gas-phase dissociative ionization e⁻ + CrCp(CO)(NO) → CrCp(NO) + CO⁺ + 2 e⁻ by PBE0-D3(BJ)//ωB97X-D3(BJ) (remark: not checked against measurements; a ground state's spin is unsure) => thermochemical onset at 0 K 15.37 eV
gas-phase dissociative electron attachment e⁻ + MnEt(CO)5 → Mn(CO)5 + C2H5⁻ by PBE0-D3(BJ)//ωB97X-D3(BJ) (remark: not checked against measurements) => thermochemical onset at 0 K 1.99 eV
gas-phase ion-pair formation e⁻ + Pd(OH)(hfac) → Pd(OH)⁺ + hfac⁻ + e⁻, hfac: hexafluoroacetylacetonato by ωB97M-V//ωB97X-D3(BJ) (remark: not checked against measurements) => thermochemical onset at 0 K 7.79 eV
gas-phase ion-pair formation e⁻ + SnMe(NMe2) → SnMe⁻ + NMe2⁺ (rearranged) + e⁻ by CCSD(T)//ωB97X-D3(BJ) (remark: not checked against measurements) => thermochemical onset at 0 K 7.63 eV
gas-phase dissociative ionization e⁻ + MnEt(CO)4 → Mn(CO)4 + C2H5⁺ + 2 e⁻ by B2GP-PLYP-D3(BJ)//ωB97X-D3(BJ) (remark: not checked against measurements; a ground state's spin is unsure; spin-contaminated) => thermochemical onset at 0 K 11.32 eV
gas-phase dissociative ionization e⁻ + PMe2(tBu) → PMe2⁺ + tBu + 2 e⁻ by r²SCAN-D4//ωB97X-D3(BJ) (remark: not checked against measurements) => thermochemical onset at 0 K 10.45 eV
gas-phase dissociative electron attachment e⁻ + WCl5(OtBu) → WCl5⁻ + OtBu by ωB97M-V//ωB97X-D3(BJ) (remark: not checked against measurements; far from the other functionals) => thermochemical onset at 0 K -0.77 eV
gas-phase dissociative ionization e⁻ + SbH(tBu)2 → SbH(tBu)⁺ (rearranged) + tBu + 2 e⁻ by B2GP-PLYP-D3(BJ)//ωB97X-D3(BJ) (remark: not checked against measurements) => thermochemical onset at 0 K 9.55 eV
gas-phase dissociative electron attachment e⁻ + Co(vtms)(CO)2(NO) → Co(vtms)(CO)2⁻ + NO, vtms: vinyltrimethylsilane by B2GP-PLYP-D3(BJ)//ωB97X-D3(BJ) (remark: not checked against measurements; the double hybrid and the other functionals disagree) => thermochemical onset at 0 K -3.05 eV
gas-phase dissociative ionization e⁻ + BMe2(acac) → BMe2 + acac⁺ (rearranged) + 2 e⁻, acac: acetylacetonato by CCSD(T)//ωB97X-D3(BJ) (remark: not checked against measurements) => thermochemical onset at 0 K 14.01 eV
gas-phase dissociative electron attachment e⁻ + CrCp(CO)(NO) → CrCp(CO)⁻ + NO by B2GP-PLYP-D3(BJ)//ωB97X-D3(BJ) (remark: not checked against measurements; a structure keeps a stray imaginary mode) => thermochemical onset at 0 K 1.33 eV
gas-phase dissociative ionization e⁻ + Zr(NH2)3(NMe2) → Zr(NH2)3 + NMe2⁺ (rearranged) + 2 e⁻ by r²SCAN-D4//ωB97X-D3(BJ) (remark: not checked against measurements) => thermochemical onset at 0 K 9.47 eV
gas-phase dissociative ionization e⁻ + LaCp2H → LaCp2 + H⁺ + 2 e⁻ by PBE0-D3(BJ)//ωB97X-D3(BJ) (remark: not checked against measurements) => thermochemical onset at 0 K 16.40 eV
gas-phase dissociative electron attachment e⁻ + BMe2(NEt2) → BMe2⁻ + NEt2 by CCSD(T)//ωB97X-D3(BJ) (remark: not checked against measurements) => thermochemical onset at 0 K 5.17 eV
gas-phase ion-pair formation e⁻ + Zr(NMe2)3(O2CH) → Zr(NMe2)2(O2CH)⁺ + NMe2⁻ + e⁻ by PBE0-D3(BJ)//ωB97X-D3(BJ) (remark: not checked against measurements) => thermochemical onset at 0 K 8.40 eV
gas-phase dissociative ionization e⁻ + YCl2(NMe2) → YCl(NMe2) + Cl⁺ + 2 e⁻ by r²SCAN-D4//ωB97X-D3(BJ) (remark: not checked against measurements) => thermochemical onset at 0 K 18.43 eV